Calculated properties

Formula & Symmetry & Case & Functional & Remark & Result \\
\hline
Ta₂HfSe₆ & C2/m, no. 12 & two-dimensional (2D) nanosheet, 2 layers & r²SCAN & - & average DOS within approximately ±0.2 eV of the Fermi level 0.490 states/eV per atom \\
CoFe₄Mn & P3m1, no. 156 & (112̄0) surface plane, 4.9 Å film & PBEsol & doubtful: the cells may differ in a second way, such as a distortion that only some of them made, so their differences needn't come from the stated change & average DOS within approximately ±0.2 eV of the Fermi level 1.102 states/eV per atom; spin polarization near EF -25.07 %; maximum spin magnetic moment on a single atom 2.916 μB \\
Ni₄LaCaGe₂ & P6̄m2, no. 187 & (112̄0) surface plane, 10.2 Å film & HSE06 & - & average DOS within approximately ±0.2 eV of the Fermi level 0.445 states/eV per atom \\
Ni₂CoTi₂Si₄ & P3m1, no. 156 & (112̄0) surface plane, 7.7 Å film & r2SCAN+rVV10 & - & average DOS within approximately ±0.2 eV of the Fermi level 0.553 states/eV per atom \\